Simulation summary

Formula; Space group; Case; Theory; Result
AuAsTe; C2/m, monoclinic; (100) surface plane, t_film = 11.5 Å; DFT (r2SCAN); surface energy 0.37 J m-2
ZrTiTaGe2; Cmmm, orthorhombic; -; optB88-vdW; mean atomic volume 17.6 Å³ per atom